Computed values

HfNi<sub>4</sub>Si<sub>4</sub>Zr in Cmmm, +1% uniaxial strain along [010], other dimensions held
functional: rSCAN
calculated energy gap: 0.00 eV

GeO<sub>2</sub> (germanium dioxide) in P4<sub>1</sub>2<sub>1</sub>2, at 6 GPa
functional: HSEsol
calculated energy gap: 5.17 eV
measured: GeO2 (rutile, P42/mnm) at ambient pressure: band gap 4.68 eV

fcc thallium, +3% shear strain between [001] and [110]
functional: DFT-LDA
calculated energy gap: 0.00 eV
measured: unstrained Tl (P63/mmc): band gap 0 eV (a metal, no gap)

BeHg2Zn2Te5 in R3m
functional: r2SCAN meta-GGA
calculated energy gap: 0.38 eV